Computed values

We ran MS-B86bl on Hg3Te2Se [Pm] (remark: doubtful: it includes the strain energy of another functional's geometry) and found that its energy of mixing ΔE_mix (reference states: HgSe and HgTe, both in space group R3m) is 7.555 meV atom⁻¹.

We ran DFT-PBEsol on monoclinic Hg3TeSe2 [Pm, monoclinic] and found that its energy of mixing ΔE_mix (reference states: HgSe and HgTe, both in space group R3m) is 10.41 meV atom⁻¹.